Calculated properties

Calculations on BaSr2O6 [C2/m, no. 12] with r²SCAN yield a theoretical density of 5.09 g cm⁻³, a ΔE vs. competing phases of 15 meV/atom and an E_coh of 4.60 eV atom⁻¹.

With HSE06, we obtain for YICl2 [Cmcm, no. 63] a calculated band-gap energy of 3.5 eV.

Calculations on Y4O4TeF2 [I4/mmm] with G₀W₀@r²SCAN (with r²SCAN's spin-orbit coupling added) yield a minimum vertical band gap from one-shot GW with spin-orbit coupling of 3.68 eV and a calculated minimum direct gap minus fundamental gap from G0W0 with spin-orbit coupling of 1.22 eV.

Calculations on SnK3BS5 [P-1, no. 2] with r²SCAN+rVV10 yield an enthalpy of formation of -1.0 eV atom⁻¹.